Compound, Space group, System, Theory, Remark, Result
wurtzite GaN, P63mc, "N on Ga's site, in its lowest form at each charge", HSE06, not checked against measurements, "formation energy change ΔE_form at the VBM for defect charge +2 and a -1.5% hydrostatic change in cell volume -4 meV; formation energy change ΔE_form at the VBM for defect charge +2 and a +1.5% hydrostatic change in cell volume -16 meV; strain-induced shift in formation energy under -2% in-plane biaxial strain on (001), q = +2, EF = E_VBM 199 meV; strain-induced shift in formation energy under +2% in-plane biaxial strain on (001), q = +2, EF = E_VBM -131 meV; formation energy at -1% strain under [100] uniaxial stress relative to the unstrained crystal, charge state +2, energetically most favourable orientation, Fermi level at the valence band maximum 10 meV; formation energy at +1% strain under [100] uniaxial stress relative to the unstrained crystal, charge state +2, energetically most favourable orientation, Fermi level at the valence band maximum -43 meV"
β-Ga2O3, C2/m, "W on Ga's site, in its lowest form at each charge", HSE06, not checked against measurements, "formation energy change ΔE_form at the VBM for defect charge +3 and a -1.5% hydrostatic change in cell volume 121 meV; formation energy change ΔE_form at the VBM for defect charge +3 and a +1.5% hydrostatic change in cell volume -124 meV; strain-induced shift in formation energy under -2% in-plane biaxial strain on (001), q = +3, EF = E_VBM 144 meV; strain-induced shift in formation energy under +2% in-plane biaxial strain on (001), q = +3, EF = E_VBM 97 meV; strain-induced shift in formation energy for charge state q = +3 with EF at the valence band maximum, uniaxial stress along [100], ε = -1% -34 meV; strain-induced shift in formation energy for charge state q = +3 with EF at the valence band maximum, uniaxial stress along [100], ε = +1% 35 meV"
Au, Fm-3m, Ru on Au's site, PBEsol, this method missed its lab check, "change in defect formation energy at -1.5% volumetric strain under hydrostatic deformation -58 meV; change in defect formation energy at +1.5% volumetric strain under hydrostatic deformation 55 meV; strain-induced change in formation energy, (111) biaxial strain of -2% -70 meV; strain-induced change in formation energy, (111) biaxial strain of +2% 40 meV; formation energy change ΔE_form (uniaxial stress ∥ [100], -1% strain) -3 meV; formation energy change ΔE_form (uniaxial stress ∥ [100], +1% strain) 0 meV"
copper (Cu), Fm-3m, monovacancy, PBEsol, this method missed its lab check, "change in defect formation energy at -1.5% volumetric strain under hydrostatic deformation -65 meV; change in defect formation energy at +1.5% volumetric strain under hydrostatic deformation 58 meV; strain-induced change in formation energy, (111) biaxial strain of -2% -130 meV; strain-induced change in formation energy, (111) biaxial strain of +2% 82 meV; formation energy change ΔE_form (uniaxial stress ∥ [100], -1% strain) -8 meV; formation energy change ΔE_form (uniaxial stress ∥ [100], +1% strain) 6 meV"